Computed values

* monoclinic C8H9NO6 [#7]: r²SCAN + SOC valence-band spin splitting Δv 0.00 meV, conduction-band spin splitting 0.00 meV
* triclinic CaAsF7 [#2]: r²SCAN + SOC valence-band spin splitting Δv 0.00 meV, k-linear spin-splitting coefficient of the valence band 0.00 eV Å, conduction-band spin splitting 0.00 meV, SOC-induced spin-splitting parameter α (conduction band) 0.00 eV Å
* CsNa3P4O12·4H2O [Imm2]: r²SCAN + SOC valence-band spin splitting Δv 0.00 meV, conduction-band spin splitting 0.00 meV
* orthorhombic C2H4Cl2 [#62]: r²SCAN + SOC valence-band spin splitting Δv 0.00 meV, k-linear spin-splitting coefficient of the valence band 0.00 eV Å, conduction-band spin splitting 0.00 meV, SOC-induced spin-splitting parameter α (conduction band) 0.00 eV Å
* monoclinic calcium nitride [#12]: r²SCAN + SOC valence-band spin splitting Δv 0.00 meV, k-linear spin-splitting coefficient of the valence band 0.00 eV Å, conduction-band spin splitting 0.00 meV, SOC-induced spin-splitting parameter α (conduction band) 0.00 eV Å
* orthorhombic Sc6Ba5O14 [#36]: r²SCAN + SOC valence-band spin splitting Δv 15 meV, conduction-band spin splitting 0.00 meV
* tetragonal Pd4TiHf2Sb4 [#121]: r²SCAN + SOC valence-band spin splitting Δv 1 meV, k-linear spin-splitting coefficient of the valence band 0.08 eV Å, conduction-band spin splitting 18 meV, SOC-induced spin-splitting parameter α (conduction band) 0.36 eV Å
* BaBiS2F [P4/nmm]: r²SCAN + SOC valence-band spin splitting Δv 0.00 meV, k-linear spin-splitting coefficient of the valence band 0.00 eV Å, conduction-band spin splitting 0.00 meV, SOC-induced spin-splitting parameter α (conduction band) 0.00 eV Å
* InAl7N8 [Cm]: r²SCAN + SOC valence-band spin splitting Δv 0.00 meV, k-linear spin-splitting coefficient of the valence band 0.08 eV Å, conduction-band spin splitting 0.00 meV
* tetragonal MgBa2F6 [#139]: r²SCAN + SOC valence-band spin splitting Δv 0.00 meV, k-linear spin-splitting coefficient of the valence band 0.00 eV Å, conduction-band spin splitting 0.00 meV, SOC-induced spin-splitting parameter α (conduction band) 0.00 eV Å
* trigonal PbCa2Cl6 [#162]: r²SCAN + SOC valence-band spin splitting Δv 0.00 meV, k-linear spin-splitting coefficient of the valence band 0.00 eV Å, conduction-band spin splitting 0.00 meV, SOC-induced spin-splitting parameter α (conduction band) 0.00 eV Å
* rhombohedral Al2GaRbBr8 [#148]: r²SCAN + SOC valence-band spin splitting Δv 0.00 meV, k-linear spin-splitting coefficient of the valence band 0.00 eV Å, conduction-band spin splitting 0.00 meV, SOC-induced spin-splitting parameter α (conduction band) 0.00 eV Å
* AcH(CN2) [Cmcm]: r²SCAN + SOC valence-band spin splitting Δv 0.00 meV, k-linear spin-splitting coefficient of the valence band 0.00 eV Å, conduction-band spin splitting 0.00 meV, SOC-induced spin-splitting parameter α (conduction band) 0.00 eV Å
* trigonal IrNaCs2H6 [#164]: r²SCAN + SOC valence-band spin splitting Δv 0.00 meV, k-linear spin-splitting coefficient of the valence band 0.00 eV Å, conduction-band spin splitting 0.00 meV, SOC-induced spin-splitting parameter α (conduction band) 0.00 eV Å
* trigonal Zn2CdK3F9 [#164]: r²SCAN + SOC valence-band spin splitting Δv 0.00 meV, k-linear spin-splitting coefficient of the valence band 0.00 eV Å, conduction-band spin splitting 0.00 meV, SOC-induced spin-splitting parameter α (conduction band) 0.00 eV Å
* Cs2C3HO3N3·2H2O [Imm2]: r²SCAN + SOC valence-band spin splitting Δv 0.00 meV, conduction-band spin splitting 0.00 meV
* orthorhombic strontium magnesium fluoride [#36]: r²SCAN + SOC valence-band spin splitting Δv 6 meV, conduction-band spin splitting 0.00 meV
* Na6MgBr8 [Fm-3m]: r²SCAN + SOC valence-band spin splitting Δv 0.00 meV, k-linear spin-splitting coefficient of the valence band 0.00 eV Å, conduction-band spin splitting 0.00 meV, SOC-induced spin-splitting parameter α (conduction band) 0.00 eV Å
* tetragonal HgZnSe4C4N4 [#82]: r²SCAN + SOC valence-band spin splitting Δv 6 meV, k-linear spin-splitting coefficient of the valence band 0.07 eV Å, conduction-band spin splitting 0.00 meV
* trigonal CdMgBaBr6 [#163]: r²SCAN + SOC valence-band spin splitting Δv 0.00 meV, k-linear spin-splitting coefficient of the valence band 0.00 eV Å, conduction-band spin splitting 0.00 meV, SOC-induced spin-splitting parameter α (conduction band) 0.00 eV Å
* monoclinic C10H17Br2N3 [#4]: r²SCAN + SOC valence-band spin splitting Δv 19 meV, k-linear spin-splitting coefficient of the valence band 0.13 eV Å, conduction-band spin splitting 0.00 meV
* monoclinic Mg(ClO3)2·6H2O [#14]: r²SCAN + SOC valence-band spin splitting Δv 0.00 meV, k-linear spin-splitting coefficient of the valence band 0.00 eV Å, conduction-band spin splitting 0.00 meV, SOC-induced spin-splitting parameter α (conduction band) 0.00 eV Å
* Ca4Ta2O9 [P21/c]: r²SCAN + SOC valence-band spin splitting Δv 0.00 meV, k-linear spin-splitting coefficient of the valence band 0.00 eV Å, conduction-band spin splitting 0.00 meV, SOC-induced spin-splitting parameter α (conduction band) 0.00 eV Å
* KBePaS4 [P21/m]: r²SCAN + SOC valence-band spin splitting Δv 0.00 meV, k-linear spin-splitting coefficient of the valence band 0.00 eV Å, conduction-band spin splitting 0.00 meV, SOC-induced spin-splitting parameter α (conduction band) 0.00 eV Å